freestanding Hf₀.₅Zr₀.₅O₂ membrane with (111) faces and 6 cation layers, derived from the polar oIII polymorph (Pca2_1), polar axis c, Hf and Zr in alternate planes, with 1 × (OH⁻ added on the positive face and H⁺ added on the negative face), doped with 1 Si for Hf per 45 Å² cell, dopants in the outermost cation layer at the polarization's negative face by PBEsol on r2SCAN+rVV10 geometries (remark: not checked against measurements; includes a lasting rearrangement of the host) -> Si solution energy E_sol (α-cristobalite as source, monoclinic HfO₂ as by-product) 0.558 eV per Si
a free-standing (111) film of 6 cation layers cut from polar orthorhombic (Pca21) ZrO2, polar axis c, with 1 × (OH⁻ added on the positive face and H⁺ added on the negative face), doped with 1 Si for Zr per 46 Å² cell, dopants in the middle layers by PBEsol on r2SCAN+rVV10 geometries (remark: not checked against measurements) -> Si solution energy E_sol (α-cristobalite as source, monoclinic ZrO₂ as by-product) 1.985 eV per Si